First-principles data

an O vacancy holding two H in amorphous In-Ga-Zn oxide (In:Ga:Zn = 1:2:1)
functional: DD-PBE0
remark: a learned potential made the glass; not checked against measurements
standard deviation over sites of the reaction energy per H of filling the vacancy from H2 gas (charge 0 when empty and 0 when filled, Fermi level at the conduction band minimum): 0.13 eV
standard deviation over sites of the reaction energy per H of filling the vacancy from H2 gas (charge +2 when empty and 0 when filled, Fermi level at the conduction band minimum): 0.27 eV

2H-filled V_O in a-InGaZnO4 (cooled at 3 K/ps)
functional: DD-PBE0
remark: a learned potential made the glass; not checked against measurements
standard deviation over sites of the reaction energy per H of filling the vacancy from H2 gas (charge 0 when empty and 0 when filled, Fermi level at the conduction band minimum): 0.25 eV
standard deviation over sites of the reaction energy per H of filling the vacancy from H2 gas (charge +2 when empty and 0 when filled, Fermi level at the conduction band minimum): 0.41 eV

an O vacancy holding one H in amorphous In-Ga-Zn oxide (In:Ga:Zn = 2:1:3)
functional: HSE06 (relaxed in HSE06)
remark: a learned potential made the glass; not checked against measurements
standard deviation over sites of the reaction energy per H of filling the vacancy from H2 gas (charge 0 when empty and +1 when filled, Fermi level at the conduction band minimum): 0.47 eV
standard deviation over sites of the reaction energy per H of filling the vacancy from H2 gas (charge +2 when empty and +1 when filled, Fermi level at the conduction band minimum): 0.44 eV

an O vacancy holding two H in amorphous In-Ga-Zn oxide (In:Ga:Zn = 3:1:1)
functional: r2SCAN
remark: a learned potential made the glass; not checked against measurements
standard deviation over sites of the reaction energy per H of filling the vacancy from H2 gas (charge 0 when empty and 0 when filled, Fermi level at the conduction band minimum): 0.17 eV
standard deviation over sites of the reaction energy per H of filling the vacancy from H2 gas (charge +2 when empty and 0 when filled, Fermi level at the conduction band minimum): 0.37 eV

V_O-2H complex in a-Ga2O3
functional: HISS
remark: a learned potential made the glass; not checked against measurements
standard deviation over sites of the reaction energy per H of filling the vacancy from H2 gas (charge 0 when empty and 0 when filled, Fermi level at the conduction band minimum): 0.12 eV
standard deviation over sites of the reaction energy per H of filling the vacancy from H2 gas (charge +2 when empty and 0 when filled, Fermi level at the conduction band minimum): 0.39 eV

V_O filled by two H in amorphous In-Zn-O, In:Zn = 5:1
functional: r2SCAN
remark: a learned potential made the glass; not checked against measurements
standard deviation over sites of the reaction energy per H of filling the vacancy from H2 gas (charge +2 when empty and 0 when filled, Fermi level at the conduction band minimum): 0.25 eV
standard deviation over sites of the reaction energy per H of filling the vacancy from H2 gas (charge 0 when empty and 0 when filled, Fermi level at the conduction band minimum): 0.51 eV

H at an O vacancy site in amorphous In Zn oxide with In and Zn in the atomic ratio 1:2
functional: DD-PBE0
remark: a learned potential made the glass; not checked against measurements
standard deviation over sites of the reaction energy per H of filling the vacancy from H2 gas (charge 0 when empty and +1 when filled, Fermi level at the conduction band minimum): 0.36 eV
standard deviation over sites of the reaction energy per H of filling the vacancy from H2 gas (charge +2 when empty and +1 when filled, Fermi level at the conduction band minimum): 0.42 eV

V_O filled by two H in amorphous In-Zn-O, In:Zn = 1:3
functional: DD-PBE0
remark: a learned potential made the glass; not checked against measurements
standard deviation over sites of the reaction energy per H of filling the vacancy from H2 gas (charge 0 when empty and 0 when filled, Fermi level at the conduction band minimum): 0.24 eV
standard deviation over sites of the reaction energy per H of filling the vacancy from H2 gas (charge +2 when empty and 0 when filled, Fermi level at the conduction band minimum): 0.34 eV

two H sitting in one O vacancy of amorphous In-Ga-Zn oxide having In:Ga:Zn = 1:1:4
functional: r2SCAN
remark: a learned potential made the glass; not checked against measurements
standard deviation over sites of the reaction energy per H of filling the vacancy from H2 gas (charge 0 when empty and 0 when filled, Fermi level at the conduction band minimum): 0.18 eV
standard deviation over sites of the reaction energy per H of filling the vacancy from H2 gas (charge +2 when empty and 0 when filled, Fermi level at the conduction band minimum): 0.19 eV